First-principles data

| compound | symmetry | case | functional | remark | result |
|---|---|---|---|---|---|
| BaVF$_{6}$ | R$\bar{3}$m, no. 166 | - | r2SCAN meta-GGA | doubtful | electron band mass 7.85 m_e |
| ScCo4Sn2Ge4 | I-42m | (001) surface, 12.4 Å film | GGA-PBEsol | - | E$_{surf}$ 1.5 J m⁻² |
| TiMnSe$_{4}$ | C2/m, no. 12 | two-dimensional structure, layer count 1 | vdW-DF2 | - | magnetization M 0.5 μ_B/atom |
| BaGaGe | P6$_{3}$/mmc, no. 194 | - | WC | - | density of states within about 0.4 eV of the Fermi energy 0.465 states/eV per atom |
| ZrPS | P4/nmm | - | GGA-PBEsol | - | cell volume per atom 16 Å3/atom |
| Ga$_{2}$Al(001) slab | P4/mmm, no. 123 | t$_{film}$ = 6.1 Å | LDA (VWN) | - | density of states within about 0.2 eV of the Fermi energy 0.456 states/eV per atom |
| Hg$_{2}$Zn$_{2}$S$_{3}$Te | P3m1, no. 156 | - | HSE06 hybrid DFT | - | calculated VBM–CBM gap 0.0 eV |
| Ru$_{2}$CoNi$_{3}$(11$\bar{2}$0) slab | P3m1, no. 156 | t$_{film}$ = 3.9 Å | PBEsol+SOC | - | magnetization M 0.6 μ_B/atom |